Simulation summary

Calculations on PdSnY (space group F-43m, no. 216) with a learned potential, Reuss's bound at 300 K, on a structure that the potential relaxed and DFT didn't yield a KR (300 K, MLIP) of 89.6 GPa.
With DFT (r2SCAN), we obtain for Cs2PdI6 (space group I4/mmm) an electronic dielectric constant of 8.34.
With DFT (r2SCAN), we obtain for NaS4ScZn2 (space group P3m1, no. 156) a V/N of 20 Å³ per atom.
With DFT (r2SCAN), we obtain for NaAl(SO4)2 (space group C2/m) an electronic dielectric constant of 2.40, a wavenumber of the lowest optical phonon at the Γ point of 80 cm⁻¹, an ω_max(Γ) with LO–TO splitting of 1334 cm⁻¹, a lowest polar phonon frequency of 80 cm⁻¹ and a static birefringence of 0.91.